First-principles data

formula; case; method; remark; result
the gas-phase ligand exchange RuF5 + Zn(C2H5)2 → Ru(C2H5)F4 + Zn(C2H5)F; -; CCSD(T)//ωB97X-D3(BJ); not checked against measurements; reaction enthalpy ΔHr (298 K) -256.9 kJ mol⁻¹
gas-phase reaction RuCp(allyl)(CO) + NH3 → RuCp(NH2)(CO) + propene; -; ωB97M-V//PBE0-D3(BJ); not checked against measurements; "ΔrH(298 K) 93.7 kJ mol⁻¹; ΔGr at 298 K and 1 bar 80 kJ mol⁻¹; ΔGr at 500 K and 1 bar 71 kJ mol⁻¹; ΔGr at 700 K and 1 bar 63 kJ mol⁻¹"
gas-phase reaction Al(CH3CH(CH3)O)(CH3)2 → Al(CH3)2 + CH3CH(CH3)O; -; rev-vdW-DF2//PBE0-D3(BJ); not checked against measurements; heat of reaction, ΔH, at 298 K 466.5 kJ mol⁻¹
gas-phase reaction Rh(iPr-amd)(C2H4)2 + NH3 → Rh(NH2)(C2H4)2 + HiPr-amd; iPr-amd: N,N'-diisopropylacetamidinato; CCSD(T)//PBE0-D3(BJ); not checked against measurements; ΔrH(298 K) 136.2 kJ mol⁻¹